Within DFT-PBEsol, CdHgZn2Se4 (P3m1) is found to have a VRH shear modulus G of 18.82 GPa, a VRH-averaged elastic modulus E of 50.78 GPa, a single-crystal elastic constant C11 of 79.12 GPa, a single-crystal elastic constant C12 of 43.39 GPa, a single-crystal elastic constant C13 of 39.18 GPa and a single-crystal elastic constant C33 of 106.5 GPa.
Within HSE06+D3(BJ), Cu2SnCl6 (R3) (+1.5% biaxial strain in the (0001) plane) (remark: without LO-TO splitting) is found to have an ω_max(Γ) of 304 cm-1.
Ag2SrZn2 (I4/mmm) was studied in MS-PBEl, where its near-Fermi-level density of states (DOS, window half-width ≈ 0.2 eV) equals 0.445 states/eV per atom.
In experiments on N3Rb (I4/mcm), the formation enthalpy is -0.29 kJ/mol. Within DFT-r2SCAN, N3Rb (P4/mmm) (remark: doubtful) is found to have a heat of formation of -0.21 eV per atom.
B2CdO4 (Cccm) (-1.6% uniaxial deformation along [100]) was studied in PBEsol0+SOC, where its calculated smallest valence-to-conduction band gap at the same k-point equals 5.522 eV.
Within PET-OMat-S (machine-learned potential), AlBN2 (R3m) is found to have a volume of 8.3 Å³/atom.
Within MACE-MPA-0 (machine-learned potential), YHfPtPd (F-43m) (remark: without LO-TO splitting) is found to have an ω_max(Γ) of 160 cm-1.
Within DFT-r2SCAN, Ti2HfBi (P4/mmm) (on the lattice of Ti2TaBi) is found to have a minimum optical phonon frequency ω_min at the Γ point (imaginary modes negative) of 108.7 cm-1.
Within r²SCAN+rVV10, As3SbSe2Te4 (R3m) (remark: doubtful: it includes the strain energy of another functional's geometry) is found to have a heat of formation of -0.03 eV per atom.
Within DFT-PBEsol, Ba2HfO6Zr (Fm-3m) (at 5 GPa) is found to have a volume of 14.1 Å³/atom.
CdN2Si (I-42d) (at 5 GPa) was studied in DFT (LDA) (remark: without LO-TO splitting), where its ω_max(Γ) equals 934 cm-1.
Within DFT-r2SCAN, FeHf2Mn3 (R-3m) (-1% uniaxial deformation along [0001]) (remark: doubtful) is found to have a volume of 14.3 Å³/atom.
Within DFT-r2SCAN, Cu2RuTi (F-43m) is found to have a minimum optical phonon frequency ω_min at the Γ point (imaginary modes negative) of 161.3 cm-1.
AlNO4 (P2_1) was studied in PBEsol+D3(BJ), where its calculated band-gap energy equals 5.64 eV.
Within DFT-r2SCAN, Ge6SiSn (P3m1) is found to have a volume of 23.9 Å³/atom.
Al3BiP2 (P-4m2) was studied in DFT-HSE06, where its calculated smallest valence-to-conduction band gap at the same k-point equals 0.797 eV and its hole eff. mass (directional harmonic avg.) equals 0.300 m0.
Within DD-r²SCANH, Rb3SbSe4 (I-43m) is found to have a calculated band-gap energy of 3.46 eV.
Cd5HgSe4Te2 (P3m1) was studied in DFT-PBEsol, where its minimum optical phonon frequency ω_min at the Γ point (imaginary modes negative) equals 17.45 cm-1.
Within DFT-PBEsol, Sn2GeSi7 (Imm2) is found to have a heat of formation of 0.09 eV per atom.
Lu2N3Zr (P-3m1) was studied in mBEEF, where its heat of formation equals -1.93 eV per atom.
Within SevenNet-0 (machine-learned potential), BaSr3Zn2 (P4mm) (+1% uniaxial deformation along [001]) is found to have a minimum optical phonon frequency ω_min at the Γ point (imaginary modes negative) of 20.66 cm-1.
Pd5SbSc (P4/mmm) (in the ScPd5As lattice) was studied in DFT-r2SCAN, where its near-Fermi-level density of states (DOS, window half-width ≈ 0.2 eV) equals 0.168 states/eV per atom.
Within r²SCANh, MgNOSc (P4/mmm) (at 12 GPa) is found to have a calculated band-gap energy of 1.87 eV.
Within DFT-r2SCAN, fluorite TiO2 (Fm-3m) (remark: doubtful) is found to have a minimum optical phonon frequency ω_min at the Γ point (imaginary modes negative) of 55.29 cm-1.
Within HISS+SOC, Ge3Si (P-6m2) is found to have a calculated smallest valence-to-conduction band gap at the same k-point of 1.160 eV.
Within DFT-PBEsol, Ir4P4S3Te (R3) is found to have a volume of 15.8 Å³/atom.
delafossite CuLaO2 (R-3m) (+2.4% (0001) biaxial strain) was studied in PET-OMAD-S (machine-learned potential), where its E_strained − E_unstrained equals 9.685 meV per atom and its mean in-plane stress (negative in compression) equals 2.301 GPa.
Within vdW-DF-cx, Sc2RuNi (P4/mmm) (remark: without LO-TO splitting) is found to have an ω_max(Γ) of 326 cm-1.
Fe3Mn2Pt (Cmmm) (in the Fe3PtPd2 lattice) was studied in optB88-vdW, where its total magnetic moment per atom equals 2.41 μ_B/atom.
Within RPA@r²SCAN, WS (P-6m2) is found to have a heat of formation of 0.05 eV per atom.
Within DFT-PBEsol, KLi2P (Pmmn) is found to have an average electron effective mass of 0.30 m0.
Within MS1, ClF2K (R-3m) is found to have a volume of 23.6 Å³/atom.